{"formula": "isolated Ag atom adsorbed at the B-type ledge of Au(111) (triangular microfacet geometry)", "xc": "transition-state theory on r2SCAN+rVV10", "remark": "this method missed its lab check on barriers; the prefactor is assumed, and may be tenfold off", "exchange rate per path for step descent at 25 °C [s⁻¹]": 8.9e+06, "exchange rate per path for step descent at 100 °C [s⁻¹]": 9.7e+07, "exchange rate per path for step descent at 250 °C [s⁻¹]": 1.5e+09, "exchange rate per path for step descent at 400 °C [s⁻¹]": 6.8e+09}